Calculated properties

At the r2SCAN+rVV10 level, an isolated indium adatom supported on monolayer hexagonal BN shows a nearest-neighbor N distance at the lowest-energy site of 2.99 angstrom, an adsorption height at the most stable site, measured from the clean surface's topmost atom of 3.02 angstrom, a Bader charge at the preferred adsorption site of 0.06 e and a Hirshfeld spin moment (absolute value) of the adsorbed atom at its global-minimum adsorption site of 0.81 Bohr magnetons.

At the r2SCAN+rVV10 level, a Pb monomer on bare AlN(10$\bar{1}$0) shows a nearest-neighbor N distance at the lowest-energy site of 2.49 angstrom, an adsorption height at the most stable site, measured from the clean surface's topmost atom of 1.97 angstrom, a Bader charge at the preferred adsorption site of 0.21 e and a Hirshfeld spin moment (absolute value) of the adsorbed atom at its global-minimum adsorption site of 0.00 Bohr magnetons.

According to r2SCAN+rVV10, a single Na adatom on bare TiN(100) (remark: the program warned about an electronic state) has a nearest-neighbor N distance at the lowest-energy site of 2.46 angstrom, an adsorption height at the most stable site, measured from the clean surface's topmost atom of 2.50 angstrom, a Bader charge at the preferred adsorption site of 0.49 e and a Hirshfeld spin moment (absolute value) of the adsorbed atom at its global-minimum adsorption site of 0.34 Bohr magnetons.